Computed values

Calculations on monoclinic K2AcScSe4 (space group P2/m, no. 10) (keeping the K2AcYSe4 lattice) with PBEsol yield a computed minimum direct energy gap of 1.710 eV.

Calculations on cubic Zr3MnO (space group Pm-3m, no. 221) (under uniaxial strain of -3% in the [110] direction, other dimensions fixed) with PBEsol+U (remark: doubtful) yield an E(ε) − E(0) of 11.19 meV atom⁻¹ and an axial stress under uniaxial loading (tensile positive) of -6.787 GPa.

With PBEsol, we obtain for trigonal RbBaSbCl6 (space group P312, no. 149) an average ε_∞ of 2.899, a long-wavelength index of refraction (isotropic average) of 1.703 and a n_e − n_o of -0.110.

With LDA, we obtain for tetragonal Ti2HfRh3 (space group P4/mmm, no. 123) a D(E) averaged from about 0.2 eV below to about 0.2 eV above E_F of 0.986 states/eV per atom.

With r2SCAN, we obtain for monoclinic Na2WO2F4 (space group C2/m, no. 12) an average of the 12 shortest interatomic distances from the Na site of 2.889 Å.

Calculations on tetragonal Ca2HfSe4 (space group I4/mmm, no. 139) with PBEsol yield a frequency of the lowest Γ-point optical mode (negative values denote imaginary frequencies) of -85.12 cm⁻¹.

Experiment gives TiB (Pnma) a density of 4.57 g/cm³. With r2SCAN, we obtain for TiB (space group Cmcm) a density of 4.604 g/cc, an average distance from each atom to its closest neighbor of 2.085 Å, an a-axis lattice constant of 3.278 Å, a unit-cell edge length b of 8.472 Å, a c lattice constant of 3.048 Å and an average of the 7 shortest interatomic distances from the Ti site of 2.382 Å.

With HISS, we obtain for trigonal CsKPbF6 (space group P3m1, no. 156) (remark: doubtful) a directionally averaged hole effective mass (harmonic mean) of 4.814 mₑ.

With r2SCAN, we obtain for Cd3Ga3Sb3Se2S (space group Cm) an electron band mass of 0.06 mₑ.

Calculations on monoclinic Cr6Al2GaC3 (space group C2/m, no. 12) with PBEsol yield a density of 5.963 g/cc, an average distance from each atom to its closest neighbor of 2.123 Å, an a-axis lattice constant of 4.872 Å, a unit-cell edge length b of 8.440 Å, a c lattice constant of 6.590 Å and an angle between the a and c axes of the conventional cell of 104.2 °.

Calculations on tetragonal MgLi4P2 (space group P42/mnm, no. 136) with PET-OMAD-S (machine-learned potential) (remark: without LO-TO splitting) yield a highest phonon wavenumber at q = 0 (without LO–TO splitting) of 559 cm⁻¹.

Calculations on tetragonal Ba2Mg (space group I4/mmm, no. 139) (keeping the Ba2Al lattice) with LDA (remark: doubtful: it relaxed to a cell whose proportions differ from the given one's by over 8%) yield a frequency of the lowest Γ-point optical mode (negative values denote imaginary frequencies) of 77.14 cm⁻¹.

With r2SCAN, we obtain for cubic TiPd3Si8 (space group Pm-3m, no. 221) (keeping the NiPd3Si8 lattice) an average distance from each atom to its closest neighbor of 2.454 Å and an average of the 8 shortest interatomic distances from the Ti site of 2.481 Å.

Calculations on Ca4PCl5 (space group C2/m) (-1% uniaxial strain along [100]) with PBEsol (remark: without LO-TO splitting) yield a highest phonon wavenumber at q = 0 (without LO–TO splitting) of 300 cm⁻¹.

Calculations on hexagonal MoPd3 (space group P63/mmc, no. 194) with PBEsol yield a frequency of the lowest Γ-point optical mode (negative values denote imaginary frequencies) of 98.95 cm⁻¹, a basal-plane resistivity due to electron-phonon scattering at 300 K of 13.28 μΩ-cm, a phonon-limited electrical resistivity ρ_c at 300 K of 81.64 μΩ-cm, an electron-phonon coupling constant λ of 0.320 and a mean free path of electrons at 300 K of 6.067 nm.

With r2SCAN+D3(BJ), we obtain for cubic CdLa3O (space group Pm-3m, no. 221) (-1% strain applied along the [110] axis) (remark: doubtful) a D(E) averaged from about 0.2 eV below to about 0.2 eV above E_F of 0.606 states/eV per atom.